First-principles data

LDA predicts that 4H-SiC (P63mc) (started as P63mc (form 2)) (remark: doubtful: it includes the strain energy of another functional's geometry) has an energy per atom referenced to the P3m1 structure of -777.6 meV/atom.
GGA-PBEsol gives NaSbTe2 (P4/mmm) an energy per atom referenced to the P3m1 structure of -67.92 meV/atom.
Stillinger-Weber (force field) predicts that zinc-blende ZnS has an energy per atom referenced to the P3m1 structure of 0.00 meV/atom.
WC gives tetragonal ordered CdSe$_{0.5}$Te$_{0.5}$ (P$\bar{4}$m2, tetragonal) an energy per atom referenced to the P3m1 structure of -6.05 meV/atom.
GGA-PBE gives hexagonal ordered Sn$_{0.5}$Ge$_{0.5}$ (P6$_3$mc, hexagonal) an energy per atom referenced to the P3m1 structure of -29.21 meV/atom.
WC gives CuAu-ordered In$_{0.5}$Ga$_{0.5}$Sb an energy per atom referenced to the P3m1 structure of -17.01 meV/atom.
LAK predicts that rhombohedral ZnSnS$_3$ (R3c, rhombohedral) (remark: doubtful: it includes the strain energy of another functional's geometry) has an energy per atom referenced to the P3m1 structure of 61.33 meV/atom.
Stillinger-Weber (force field) predicts that tetragonal ordered ZnS$_{0.5}$Se$_{0.5}$ (P$\bar{4}$m2, tetragonal) has an energy per atom referenced to the P3m1 structure of -0.80 meV/atom.
revPBE gives rhombohedral TiTa (R$\bar{3}$m, rhombohedral) (remark: doubtful: it includes the strain energy of another functional's geometry) an energy per atom referenced to the P3m1 structure of -12.65 meV/atom.
r²SCAN predicts that cubic CuIn (Pm$\bar{3}$m, cubic) (remark: doubtful: it includes the strain energy of another functional's geometry) has an energy per atom referenced to the P3m1 structure of -83.77 meV/atom.
r2SCAN+rVV10 gives CdHgSe2 (P-4m2) an energy per atom referenced to the P3m1 structure of -1.12 meV/atom.
r²SCAN predicts that Mg3ZnO4 (Cmmm) has an energy per atom referenced to the P3m1 structure of -77.95 meV/atom.
GGA-PBEsol predicts that tetragonal ordered Cd$_{0.5}$Zn$_{0.5}$Se (P$\bar{4}$m2, tetragonal) has an energy per atom referenced to the P3m1 structure of -14.80 meV/atom.
SevenNet-0 (machine-learned potential) gives B1 GeC an energy per atom referenced to the P3m1 structure of 795.7 meV/atom.
GGA-PBEsol predicts that delafossite CuAlO$_2$ (R$\bar{3}$m, rhombohedral) has an energy per atom referenced to the P3m1 structure of -473.1 meV/atom.
WC predicts that AgTlSe2 (I-42d) (remark: doubtful: it includes the strain energy of another functional's geometry) has an energy per atom referenced to the P3m1 structure of -44.67 meV/atom.